Computed values

P-doped Σ5 (210)[001] symmetric tilt grain boundary in fcc Ir, 1.21 solute atoms/nm²; RPBE (remark: the same calculation in r2SCAN missed its lab check); solute segregation energy from its most stable site in bulk Ir to the most favourable segregation site (negative for exothermic segregation) -1.97 eV
dried non-crystalline SiO2 with strained, surface-exposed Si and free OH at an areal density of 1.4 nm⁻², C atom (bonded to 3 H and N; C-N 1.50 Å) of intact adsorbed Hf(NEtMe)4, coverage 0.69 × 10¹⁴ cm⁻²; r2SCAN ΔSCF on r2SCAN+rVV10 geometries (remark: its lab check passed, but had no case like this; one small patch, and a learned potential made the glass; the surface is metastable, as it has a lower form; at best metastable, as a reacted form is lower); C 1s core-electron binding energy (CEBE) from the adsorbate-free substrate's vacuum level on a scale anchored to one measured line 291.62 eV
α-quartz germanium dioxide, Sb incorporated on the Ge sublattice (Sb_Ge), using elemental reference phases for the atomic chemical potentials; r2SCAN with HSE06 band edges (remark: not checked against measurements); E_form (E_F at midgap) 1.66 eV; most stable charge state with the Fermi level at midgap 1 e
HZO (HfZrO4) [Pc], F incorporated on the O sublattice neighboring Ga incorporated on the Hf sublattice (F_O–Ga_Hf), polar orthorhombic phase, alternating Hf/Zr (001) layers, charge state 0, O site coordinated by 2 Hf (2.04–2.13 Å) and 1 Zr (2.17 Å); r²SCAN (remark: such values missed their lab check); initial-state O 1s core-level binding-energy shift relative to the perfect crystal (single atom 3.2 Å from the defect center, lower value of the 2 inequivalent sites at that distance) -0.41 eV; initial-state O 1s core-level binding energy shift relative to the pristine crystal for an atom 3.2 Å from the defect center (higher value of 2 inequivalent site types at that distance) 0.05 eV; initial-state O 1s core-level binding-energy shift relative to the perfect crystal (single atom 3.3 Å from the defect center, lower value of the 2 inequivalent sites at that distance) 0.02 eV; initial-state O 1s core-level binding energy shift relative to the pristine crystal for an atom 3.3 Å from the defect center (higher value of 2 inequivalent site types at that distance) 0.11 eV; O 1s E_B(defective) − E_B(pristine) in the initial-state picture for an atom 3.7 Å from the defect centre 0.06 eV; O 1s E_B(defective) − E_B(pristine) in the initial-state picture for an atom 3.9 Å from the defect centre 0.00 eV
C2H4(ads) → 2 CH2(ads) on TaSi2(10-12) with Si termination; harmonic transition-state theory on rev-vdW-DF2 (remark: this method missed its lab check on barriers; the surface itself rearranges); lg(k_fwd/s⁻¹) at 200 °C 4.0; lg(k_fwd/s⁻¹) at 300 °C 5.7; lg(k_fwd/s⁻¹) at 400 °C 6.9; base-10 logarithm of the per-site reverse rate constant in s⁻¹ at 300 °C and unit coverages 2.4; log10 of the reaction probability per incident gas molecule at 300 °C -2.6
the reaction SiI4* → SiI3* + I* on Ni/Si-terminated NiSi(111); rev-vdW-DF2 (remark: this method missed its lab check; the saddle is mainly another motion than the bond's breaking); activation barrier relative to the adsorbed reactant 0.02 eV; apparent activation energy relative to the gas-phase reactant -0.78 eV
gaseous RuCl3(OH)⁺, doublet, cation of: trichloro(hydroxo)ruthenium; ωB97X-D3(BJ); Hirshfeld atomic charge of Ru 0.75 e; lowest Cl Hirshfeld atomic charge 0.04 e; most positive Hirshfeld charge on a single Cl atom 0.08 e; Hirshfeld charge of the hydroxo ligand 0.04 e; Hirshfeld spin population on the Ru atom 0.61; minimum Hirshfeld spin population on any Cl atom 0.10
the gas-phase dissociative electron attachment e⁻ + SOF2 → SOF⁻ + F; r2SCAN-D4//ωB97X-D3(BJ) (remark: not checked against measurements); thermochemical onset at 0 K 2.80 eV
bare Al(111), Cl atom (bonded to Al of the surface) of the adsorbed product of the step MoCl5 → MoCl4* + Cl*, coverage 0.91 per nm²; PBEsol ΔSCF on r2SCAN+rVV10 geometries (remark: not checked against measurements; the product may have lower forms); BE(Cl 2p3/2) + Φ(adsorbate-free surface) − BE(Cl 2p3/2, Cl bonded to H in HCl gas) -5.20 eV
oxidative addition of SiH2Cl2 to Rh(acac)(CO) to form Rh(SiH2Cl)(acac)Cl(CO) in the gas phase, acac: acetylacetonate; r2SCAN-D4//ωB97X-D3(BJ) (remark: the same calculation in ωB97M-V missed its lab check on activation energies); relative enthalpy ΔH of the singlet TS in step 2 of 2 at 298 K (separated reactants as zero) -105.5 kJ mol⁻¹
a-InZnO (In:Zn = 1:3), O atom (neighbours Zn at 1.95 Å (which has 5 O), Zn at 1.96 Å (4 O), Zn at 1.97 Å (5 O), Zn at 1.97 Å (4 O)), quenched sample no. 2, free of defects, convolved with a 1 eV broadening function, energies calibrated on the observed peak of ZnO; r2SCAN with a full core hole (remark: not checked against measurements; a learned potential made the glass); cross section at the 1st of 3 maxima in the O K-edge NEXAFS spectrum 0.98 Mb; O K-edge XANES peak height (absolute cross section, 2nd of 3 peaks) 1.00 Mb; absolute height of the 3rd of 3 oxygen K-edge absorption peaks 0.45 Mb
silicon-I, Zn substitutional neighboring an interstitial Cu atom (Zn_Si–Cu_i), charge 0, spin 1/2, about Cs symmetry, nucleus: Si with 4 Si at 2.36 to 2.37 Å, 3.82 Å from the atom with the most spin, mean of 2 alike; PBEsol on HSE06 geometries (remark: the isotropic part lacks core polarization); isotropic hyperfine constant a(²⁹Si) -9.80 MHz; ²⁹Si anisotropic hyperfine parameter b (with A∥ = a + 2b) -3.42 MHz